DFT results

At the r²SCAN level, cubic perovskite potassium trifluoroberyllate shows a mass per unit volume of 3.50 g/cc, a decomposition energy (negative if stable) of 278 meV/atom and a cohesive energy of the solid of 4.56 eV/atom.